DFT results

Within AM05, LiHg3 (P63/mmc) (under +1.2% of biaxial strain in the (0001) plane) is found to have a D(E) averaged from about 0.4 eV below to about 0.4 eV above EF of 0.263 states/eV per atom.
The Ta_W defect in NbWS₄ (P-6m2, hexagonal) (1 out of 4) was studied in GFN1-xTB (tight binding), where its D(E) averaged from about 0.4 eV below to about 0.4 eV above EF equals 0.635 states/eV per atom.